Relaxed structures from a DFT study of the reaction AlCl3* → AlCl2* + Cl* on Al/Sc-terminated Al3Sc(111) precovered with 16.4 Al per nm²

They can include metastable forms and reference structures, such as a clean host or a free molecule. Learned potentials proposed many of the starting structures, and made any amorphous part.

A slab (Al67Sc16), relaxed in rev-vdW-DF2 with the first 32 atoms held:
83
Lattice="11.5808 0 0 -5.7904 10.0292 0 0 0 27.5" pbc="T T F"
Sc 0 0 6
Al 2.895 0 6
Sc 5.79 0 6
Al 8.686 0 6
Al -1.448 2.507 6
Al 1.448 2.507 6
Al 4.343 2.507 6
Al 7.238 2.507 6
Sc -2.895 5.015 6
Al 0 5.015 6
Sc 2.895 5.015 6
Al 5.79 5.015 6
Al -4.343 7.522 6
Al -1.448 7.522 6
Al 1.448 7.522 6
Al 4.343 7.522 6
Al 1.448 0.836 8.364
Al 4.343 0.836 8.364
Al 7.238 0.836 8.364
Al 10.133 0.836 8.364
Sc 0 3.343 8.364
Al 2.895 3.343 8.364
Sc 5.79 3.343 8.364
Al 8.686 3.343 8.364
Al -1.448 5.85 8.364
Al 1.448 5.85 8.364
Al 4.343 5.85 8.364
Al 7.238 5.85 8.364
Sc -2.895 8.358 8.364
Al 0 8.358 8.364
Sc 2.895 8.358 8.364
Al 5.79 8.358 8.364
Al 0.003 1.698 10.712
Al 5.79 1.694 10.726
Sc 8.682 1.664 10.74
Al 1.427 4.176 10.736
Al 4.337 4.179 10.721
Al 2.881 6.687 10.718
Sc 5.775 6.688 10.744
Al -4.343 9.202 10.709
Al -1.464 9.193 10.719
Al 1.45 9.188 10.703
Al 4.321 9.188 10.732
Sc 2.91 1.685 10.795
Al -1.484 4.205 10.778
Al 7.25 4.19 10.776
Al -2.908 6.686 10.812
Sc -0.018 6.701 10.77
Sc -0.005 0.046 12.996
Sc 2.869 4.997 13.047
Sc 0.013 10.001 13.008
Al -1.447 2.543 13.11
Al 7.198 2.518 13.12
Al 5.736 4.932 13.084
Al -0.001 5.022 13.114
Al 1.482 7.508 13.11
Al 7.177 7.551 13.116
Al -2.874 9.985 13.11
Al 8.677 0.009 13.183
Al 1.433 2.494 13.173
Al 4.354 7.548 13.161
Al -1.438 7.535 13.321
Al 4.346 2.466 13.445
Sc 8.645 5.044 13.368
Al 1.91 0.494 15.539
Al 6.517 1.273 15.483
Al -0.477 1.597 15.501
Al 8.614 2.823 15.496
Al 4.194 4.452 15.538
Al 1.461 5.821 15.504
Al 6.345 5.962 15.493
Al 1.121 8.577 15.536
Al 5.706 8.691 15.527
Al -1.403 9.565 15.509
Al -0.749 4.267 15.637
Al -3.344 7.72 15.621
Al 1.786 3.172 15.782
Al 3.678 7.133 15.784
Al 3.284 10.025 15.986
Al -0.927 6.916 16.168
Al 4.118 2.019 16.618
Al -3.002 5.217 16.788
Al 6.389 3.575 16.976
